| Compound | Symmetry | Case | Theory | Remark | Result |
|---|---|---|---|---|---|
| gallium nitride | - | substitutional gadolinium impurity at the gallium site, neutral charge state | r²SCAN + T-matrix | not checked against measurements | resonant phonon-scattering frequency 2.6 THz |
| a free-standing (010) film of 6 cation layers cut from monoclinic (P21/c) Hf0.5Zr0.5O2 | - | Hf and Zr in alternate planes, with 2 × (O replaced by NH) on each face per 27 Å² cell | r²SCAN+rVV10 | not checked against measurements | spacing between cation layers 1 and 2 (counted from the surface, mean of both faces) 2.276 Å; spacing between cation layers 2 and 3 (counted from the surface, mean of both faces) 2.643 Å; spacing between cation layers 3 and 4 (counted from the surface, mean of both faces) 2.588 Å |
| cubic iridium | Fm-3m, cubic | tensile axis [100], superimposed isotropic tension held at 2 GPa, remaining stresses relaxed, with the hydrostatically expanded crystal as the stress and strain reference | DFT-r2SCAN | - | transverse strain (along [010], at 1% tensile strain) -0.3 %; transverse strain (along [010], at 2.5% tensile strain) -0.6 %; transverse strain (along [010], at 5% tensile strain) -1.2 %; transverse strain (along [010], at 7.5% tensile strain) -1.8 %; transverse strain (along [010], at 10% tensile strain) -2.3 % |
| interstitial H near the Si(001)/Si4O5N2 interface | - | 5.5 Å on the Si side of interface 1, coordinated by 2 Si at charge +1 and by 1 Si at charge -1 | DFT-HSE06 | one site in one model; a metastable level; this method missed its lab check | vertical level above valence band of Si (charge +1 to 0) 1.00 eV; relaxation energy after the vertical transition (charge +1 to 0) 0.10 eV; vertical level above valence band of Si (charge 0 to +1) 0.81 eV; relaxation energy after the vertical transition (charge 0 to +1) 0.10 eV; mass-weighted displacement ΔQ between the charge states (+1/0) 1.3 amu^½ Å |
| amorphous oxide of Ga and Zn in the atomic ratio 2:1 | - | O atom (neighbours Ga at 1.85 Å (which has 4 O), Zn at 1.94 Å (4 O), Zn at 2.09 Å (4 O), Zn at 2.14 Å (2 O); 2.93 Å from the defect) at an O vacancy (charge 0; the missing O was bonded to 1 Ga and 2 Zn; nearest metals Zn at 1.3 Å, Ga at 1.8 Å, Zn at 2.8 Å, Ga at 3.0 Å and Zn at 3.1 Å) | HSE06 on r²SCAN geometries | such values missed their lab check; a learned potential made the glass; includes a lasting rearrangement of the glass | quadrupole coupling C_Q of ¹⁷O -4.93 MHz; field-gradient asymmetry η 0.08 |
| non-crystalline In–Ga–Zn oxide with [In]:[Ga]:[Zn] = 1:2:1 | - | O atom (bonded to 1 In, 1 Ga and 1 Zn; 2.92 Å from the defect) at an O vacancy holding one H (charge -1; as H on metal; the missing O was bonded to 1 Ga and 3 Zn; nearest metals Zn at 1.7 Å, Zn at 1.8 Å, Zn at 2.3 Å, Ga at 2.8 Å and In at 3.5 Å) | DFT-r2SCAN | not checked against measurements; a learned potential made the glass; metals trap two of the electrons, and in HSE06 such forms are almost never as stable as charge +1; without the cell's charged background, about 0.2 eV higher per unit of positive charge; with the core hole its sign may differ | initial-state O 1s binding-energy shift (relative to its element's mean in the defect-free film) 0.17 eV; initial-state O 1s binding-energy shift (relative to the same atom without the defect) 0.04 eV |
| gas-phase reaction MoOCl4 + SiH3OH → MoO(OSiH3)Cl3 + HCl | - | second reactant: a molecular model of a lone silanol, in its smallest model; surface modeled: silica | ωB97M-V//ωB97X-D3(BJ) | not checked against measurements | activation enthalpy at 298 K (from separated reactants, singlet path) 12.1 kJ/mol |
| gas-phase dissociative electron attachment e⁻ + SiMe2(NH2)2 → SiMe(NH2)2 + CH3⁻ | - | - | CCSD(T)//ωB97X-D3(BJ) | not checked against measurements | thermochemical threshold energy at 0 K 3.91 eV |
| surface-hydroxylated m-HfO2(001) (7.6 OH_br/nm²) | - | C atom (in C9H24HfN3; bonded to 2 H, N and C; one of 3 alike) of the adsorbed product of the step O-H* + Hf(NEtMe)4 → O-Hf(NEtMe)3* + HNEtMe, adsorbate coverage of 0.95 per nm² | PBEsol ΔSCF on r²SCAN+rVV10 geometries | not checked against measurements; the product may have lower forms | core-level C 1s binding-energy shift (relative to C bonded to 2 H, N and C in gaseous Hf(NEtMe)4) -0.48 eV |
| Hacac* on Co(0001) | - | Hacac: acetylacetone (enol) | optB88-vdW//rev-vdW-DF2 | the same calculation in rev-vdW-DF2 missed its lab check | adsorption energy (negative if bound) -1.13 eV; formation energy (against CH4(g), H2O(g) and H2(g)) 4.10 eV |
| zinc telluride | - | molybdenum at an interstitial site | r²SCAN+rVV10 | the spin is unsure; a lower state may be missing | unpaired electrons (charge +3) 3; unpaired electrons (charge +1) 1; unpaired electrons (charge 0) 0.0; local moment on the Mo atom (charge +3, in its PAW sphere) 2.45 μB; local moment on the Mo atom (charge +1, in its PAW sphere) 0.82 μB |
| amorphous InGaZnO4 of low density (5.53 g/cm³) | - | O atom (bonded to 2 In, 1 Ga and 1 Zn; 3.56 Å from the defect) at an O vacancy (charge +2; the missing O was bonded to 3 In and 1 Ga; nearest metals In at 1.7 Å, Ga at 2.5 Å, In at 2.5 Å, In at 2.6 Å and Zn at 3.0 Å) | DFT-r2SCAN | not checked against measurements; a learned potential made the glass; includes a lasting rearrangement of the glass; without the cell's charged background, about 0.2 eV higher per unit of positive charge; with the core hole its sign may differ | initial-state O 1s binding-energy shift (relative to its element's mean in the defect-free film) 0.10 eV; initial-state O 1s binding-energy shift (relative to the same atom without the defect) -0.22 eV |
| gas-phase dissociative electron attachment e⁻ + Al(EtCp) → Al⁻ + EtCp | - | - | B2GP-PLYP-D3(BJ)//ωB97X-D3(BJ) | not checked against measurements | thermochemical threshold energy at 0 K 3.63 eV |
| bare Ru(0001) | - | band of the symmetric Ru-O stretch of O bonded to three Ru (one mode per cell) at the reacting site after the step MoO2Cl2 → MoOCl2* + O*, 1.0 nm² cell | DFT-PBEsol | not checked against measurements; the product may have lower forms | infrared intensity (per cell, field normal to the surface) 1.7 km/mol |
| amorphous SiOCN with 11 at.% H (Si40O40N18C10H14 model) | - | reaction Si-N + H2O → Si-OH + H-N of one molecule with one Si-N bond, at one 1.73 Å bond between the attacked Si (bonded to 2 O, 1 N, 1 C) and the leaving N (bonded to 3 Si, at 107° and 135° to the bond), selected for its low transition state | r²SCAN on r²SCAN+rVV10 geometries | not checked against measurements; the glass is a bond-switching model | energy of the molecule beside the bond before it reacts (relative to the free gas and the empty glass) -0.34 eV |
| Pb(OH)2⁺ + OH + 2e⁻ channel in electron ionization of gas-phase Pb(OH)3 | - | - | r²SCAN-D4//ωB97X-D3(BJ) | not checked against measurements | thermochemical threshold energy at 0 K 10.35 eV |
| an O vacancy holding two H in amorphous In-Ga-Zn oxide (In:Ga:Zn = 2:1:1) | - | - | DFT-r2SCAN | a learned potential made the glass; not checked against measurements | standard deviation over sites of the lowest single-hop barrier (charge 0, H moves among the metals) 0.23 eV; standard deviation over sites of the lowest single-hop barrier (charge 0, from two H on metals to one H on metal and a hydroxyl) 0.43 eV |
| SiOCH model surface of methylated a-SiO2 (2.8 Si-CH3/nm², 1.4 OH/nm²) | - | reaction tBuCOOH → C5H10O2(CH3)* (in which the surface's Si-C bond parts, with what it took from the surface in brackets; tBuCOOH = pivalic acid), 1.45 nm² supercell | rev-vdW-DF2//r²SCAN+rVV10 | not checked against measurements; one patch of a glass that a learned potential made; the slab may have a lower form | reaction energy (from the separated reactants to the adsorbed products) -0.68 eV |
| polar Pca2₁ Hf0.5Zr0.5O2 containing Al on 6.25% of cation sites together with compensating O-site vacancies on 1.56% of O sites | - | (111) film, -1% biaxial strain, Hf15Zr15Al2O63 SQS cell, homogeneous polarization switching with polar and spacer layers interchanged | DFT (LDA) | the same calculation in r2SCAN+rVV10 missed its lab check; real films switch at far lower fields | intrinsic coercive field from the path's steepest slope (forward) 6.4 MV/cm; intrinsic coercive field from the path's steepest slope (backward) 4.6 MV/cm |
| amorphous oxide of Ga and Zn in the atomic ratio 5:1 | - | Ga atom (bonded to 5 O; 3.72 Å from the defect) at an O vacancy holding two H (charge 0; as two H on metals; the missing O was bonded to 3 Ga; nearest metals Ga at 1.6 Å, Ga at 2.0 Å, Ga at 2.1 Å, Ga at 3.5 Å and Ga at 3.5 Å) | LAK on r²SCAN geometries | such values missed their lab check; a learned potential made the glass | quadrupole coupling C_Q of ⁷¹Ga 11.8 MHz |
| benzaldehyde adsorbed on W(110), with half a layer of O in threefold hollows (2×1) | - | not dissociated, surface concentration 0.88E14 cm-2 | r²SCAN+rVV10 | not checked against measurements | adsorption energy (negative if bound) -1.90 eV |
| gaseous Pd(PF3)2 | - | name: bis(trifluorophosphine)palladium | ωB97M-V without VV10//ωB97X-D3(BJ) | - | dipole moment 1.25 D |
| wurtzite beryllium oxide | - | substitutional ruthenium impurity at the beryllium site | DFT-r2SCAN | - | Bader charge of the Ru atom (defect charge +3) 1.97 e; Bader charge of the Ru atom (defect charge +2) 1.70 e; Bader charge of the Ru atom (defect charge +1) 1.40 e; Bader charge of the Ru atom (defect charge 0) 1.04 e; Bader charge of the Ru atom (defect charge -1) 0.60 e; Bader charge of the Ru atom (defect charge -2) 0.00 e |
| second transition state in the aqueous cleavage of the Hf-O bond of Hf(OH)3-OTi(OH)3 (a cluster model of doped or mixed HfO2) by HCl | - | 3 further explicit waters, etchant at 1 mol/L, its parts already together, a path on which the metal first binds the new group; at this point: H transfer | ωB97M-V/SMD//B3LYP-D4 | - | Hf-O Wiberg bond order (bond to the leaving group) 0.45; intrinsic atomic orbital charge on the central Hf 1.62 e; intrinsic atomic orbital charge on the leaving O -0.78 e |